DFT results

Calculations on the N–Al complex (N_{O}–Al_{Si}) in zircon-type O4SiZr (charge +3, spin 1/2, about C1 symmetry, nucleus: O with 1 Si at 1.63 Å and 2 Zr at 2.16 to 2.23 Å, 3.17 Å from the atom with the most spin) with PBEsol on HSE06 geometries yield a ¹⁷O isotropic hyperfine coupling constant of -1.40 MHz, a ¹⁷O anisotropic HFCC A_aniso (A∥ = A_iso + 2A_aniso) of -1.15 MHz, a nuclear quadrupole coupling constant of ¹⁷O of -2.16 MHz and a spin density integrated over the atom's Voronoi cell of 0.007 electrons.
Calculations on In on P's site in zinc-blende InP [F-43m] (charge +1, spin 3/2, about Td symmetry, nucleus: In with 4 P at 2.55 to 2.57 Å, 6.49 Å from the atom with the most spin, mean of 12 alike) with r2SCAN on HSE06 geometries (remark: the isotropic part lacks core polarization; in a test radical the isotropic part was over 25% off the all-electron value) yield a ¹¹⁵In isotropic hyperfine constant of 18.7 MHz and a ¹¹⁵In anisotropic HF coupling A_aniso (A∥ = A_iso + 2A_aniso) of 2.52 MHz.
With RPBE, we obtain for PtSi [Pnma] (MnP structure with b < a < c, under uniaxial tensile stress in the [010] direction) (remark: in r2SCAN the structure is unstable, or nearly so, even before it's strained) a tensile stress (true) at 1% extension of 1.39 GPa, a tensile stress (true) at 2.5% extension of 3.50 GPa, a tensile stress (true) at 5% extension of 7.03 GPa, a tensile stress (true) at 7.5% extension of 10.4 GPa, a tensile stress (true) at 10% extension of 13.3 GPa and a tensile stress (true) at 12.5% extension of 15.5 GPa.
Calculations on N2O(a) → NO(a) + N(a) on the Ir(111) surface with a preadsorbed chlorine density of 7.8 atoms/nm² (lateral cell area: 1.03 nm²) with rev-vdW-DF2 (remark: this method missed its lab check on clean surfaces' barriers; the search may have missed a lower arrangement of the layer; an earlier saddle may be higher) yield a barrier height from the adsorbed reactant to the transition state of 0.98 eV and a transition-state energy referenced to the vapour-phase reactant of 0.81 eV.
Calculations on a hydroxyl's O at an O vacancy holding two H (charge +2) in amorphous InGaO_x (In/Ga = 1/1) with r²SCAN (remark: such values missed their lab check; a learned potential made the glass; some sites aren't minima in HSE06) yield a site-averaged magnitude of C_Q for ¹⁷O (8 sites) of 6.11 MHz, a 8-site minimum of the magnitude of C_Q = eQV_zz/h for O-17 of 5.15 MHz, an unsigned ¹⁷O QCC (C_Q), max. over 8 sites of 7.36 MHz and a ¹⁷O NQCC (C_Q) magnitude scatter (1σ, N = 8 sites) of 0.87 MHz.
With transition-state theory on HSE06-D3(BJ)//r2SCAN+rVV10, we obtain for the etch step (*O)SiF3 + HF(g) → *OH + SiF4(g) (HF breaking the last Si-O back bond; once the site has reacted with 2 HF) on α-quartz SiO2(10-10) with 7.6 vicinal silanols per nm² (1.31 nm² slab model) (remark: r2SCAN+rVV10 missed its lab check on barriers) a log10(r/s⁻¹) for barrier crossing per vacant site from the gas at 1 Torr and 25 °C of -10.8, a log10(r/s⁻¹) for barrier crossing per vacant site from the gas at 1 Torr and 250 °C of -5.3, a log10(r/s⁻¹) for barrier crossing per vacant site from the gas at 1 Torr and 600 °C of -2.4, a common logarithm of the rate coefficient in s⁻¹ for crossing the barrier from the adsorbed state at 25 °C of -9.0, a common logarithm of the rate coefficient in s⁻¹ for crossing the barrier from the adsorbed state at 250 °C of 0.1 and a common logarithm of the rate coefficient in s⁻¹ for crossing the barrier from the adsorbed state at 600 °C of 4.9.
Calculations on interstitial hydrogen near the interface between Al2O3 and Si(001) (0.2 Å into the amorphous Al2O3 from interface 1, the upper (001) face of Si against Al2O3, bonded to 1 O at charge +1, bonded to 1 Si at charge -1, Fermi level at the VBM of Si, against H2 molecules) with HSE (remark: one site in one model; its rebonding leaves an atom further out short of a bond; not checked against measurements) yield an E_f (q = 0) of 0.76 eV.
With r²SCAN, we obtain for the Al_Ru-B_i pair in Ru [P6_3/mmc] (periodic simulation cell of 96 sites) (remark: not checked against measurements; the interaction reaches far, so further shells and periodic images may matter) an E_b of the most stable configuration found (E_b > 0 for attraction) of 0.137 eV.